Simulation summary

With transition-state theory on optB88-vdW//r2SCAN+rVV10, we obtain for the reaction SiMe3(NMe2) → SiMe3* + NMe2* (SiMe3(NMe2) = (dimethylamino)trimethylsilane) on bare (111) face of copper (0.88 nm² supercell, gas pressure 10 Pa) (remark: r2SCAN+rVV10 missed its lab check on sticking probabilities; the product can fall back, so it assumes a further step that takes 1 s; with estimated vibrations) a lg(r_net / s⁻¹) per site, competing pathways excluded, T = 150 °C of -13.3, a lg(r_net / s⁻¹) per site, competing pathways excluded, T = 250 °C of -12.0, a lg(r_net / s⁻¹) per site, competing pathways excluded, T = 350 °C of -12.2 and a lg(r_net / s⁻¹) per site, competing pathways excluded, T = 450 °C of -12.3.

With transition-state theory on r2SCAN+rVV10, we obtain for the reaction O-H* + InCp → O-In* + CpH (InCp = (cyclopentadienyl)indium) at a full inhibitor layer of (dimethylamino)trimethylsilane (bound by SiMe3(NMe2) + H* → SiC3H9* + C2H7N; 2.8 per nm²) on amorphous SiO₂ with 4.1 OH/nm² (1.45 nm² supercell, gas pressure 10 Pa) (remark: not checked against measurements; one patch of a glass that a learned potential made; the slab has a lower form; with estimated vibrations) a lg(r_net / s⁻¹) per site, competing pathways excluded, T = 150 °C of -11.6, a lg(r_net / s⁻¹) per site, competing pathways excluded, T = 250 °C of -9.2 and a lg(r_net / s⁻¹) per site, competing pathways excluded, T = 350 °C of -7.5.